compound  space group  case  functional  remark  engineering strain corresponding to the ideal tensile strength [%]
InN  P63mc  wurtzite structure, in tension along [10-10], other stresses relaxed  DFT (PBEsol)  not checked against measurements  17.5